We ran r2SCAN on Pb2Ge3C (Cm, #8) and found that its mean atomic volume is 24.0 Å^3/atom.